With r²SCAN+rVV10, we obtain for HgRbTe3Tm [#63] a ΔH_f of -1.14 eV/atom.
Calculations on V6MnFe5 [Immm] with r²SCAN yield a ΔH_f of -0.09 eV/atom.
Calculations on CaInGa6 [Pmm2] with r²SCAN yield a ΔH_f of -0.17 eV/atom.
Calculations on Ba6I3N2P [#12] with r²SCAN+rVV10 yield a ΔH_f of -1.43 eV/atom.
Calculations on CoFeNbZn [#216] with r²SCAN yield a ΔH_f of -0.06 eV/atom.
With r²SCAN, we obtain for CoGe2Pr3 [#62] a ΔH_f of -0.68 eV/atom.
Calculations on Rh4SbSn3Sr2 [#115] with r²SCAN yield a ΔH_f of -0.70 eV/atom.
With r²SCAN, we obtain for Ga2Ir3Mg3 [#71] a ΔH_f of -0.42 eV/atom.